Computed values

At the transition-state theory on ωB97M-V//r2SCAN+rVV10 level, the reaction [C6H5N]H* + HfCl4 → [C6H5N]HfCl3* + HCl at a full inhibitor layer of aniline (bound by aniline + NH2* → C6H6N* + NH3; 3.8 per nm²), less one molecule per cell, on amine-functionalized monoclinic HfO$_2$(001) bearing 3.8 bridging NH$_2$ and 3.8 bridging OH groups per square nanometer (cell footprint 1.06 nm², gas pressure set to 10 Pa) (remark: not checked against measurements; from a constrained structure, not a true saddle; the slab has a lower form; the true top may be higher; with estimated vibrations) shows a log10 of the net rate per site in s⁻¹, ignoring competing reactions (150 °C) of -5.7, a log10 of the net rate per site in s⁻¹, ignoring competing reactions (250 °C) of -2.1 and a log10 of the net rate per site in s⁻¹, ignoring competing reactions (350 °C) of 0.3.